ScIn2AlN4 (space group R3m), +2% biaxial strain in the (0001) plane, other dimensions held by DFT-PBEsol => elastic strain energy 12.99 meV atom⁻¹, mean in-plane normal stress in the tension-positive convention 9.321 GPa
NaAgTe (space group Cmme) by DFT-HSE06 => calculated bandgap energy 2.56 eV
monoclinic intermetallic TiTa2W3 (space group P2/m) by EAM (force field) => VRH shear modulus G 98.15 GPa, Hill-averaged Young's modulus 256.4 GPa, Poisson's ratio from the Hill-averaged bulk and shear moduli 0.306, polycrystalline longitudinal sound velocity 4.702 km/s, polycrystalline shear wave velocity 2.486 km/s, θ_D from the mean sound velocity 323.4 K
tetragonal intermetallic TiAgZnGa (space group P4mm) by PET-OMAD-S (machine-learned potential) => elastic stiffness coefficient c44 60.11 GPa, Poisson's ratio from the Hill-averaged bulk and shear moduli 0.326, polycrystalline longitudinal sound velocity 4.554 km/s, polycrystalline shear wave velocity 2.312 km/s, θ_D from the mean sound velocity 310.9 K
wurtzite AlP (space group P63mc) by DFT-r2SCAN => volume 20.5 Å3/atom
rhombohedral SnSi13 (tin silicide) (space group R3m), using the GeSi13 cell parameters by DFT-r2SCAN => average nearest-neighbor distance 2.338 Å, mean bond length between the Sn site and its 4 nearest neighbours 2.490 Å
orthorhombic HgSnSe (mercury tin selenide) (space group Cmme), (001) biaxial strain, ε = -2% by r²SCAN+rVV10 (remark: without LO-TO splitting) => highest phonon wavenumber at q = 0 (without LO–TO splitting) 140 cm^-1
tetragonal CdHg3Te4 (cadmium mercury telluride) (space group I-42m) by r²SCANh => calculated lowest direct band-gap energy E_dir 0.308 eV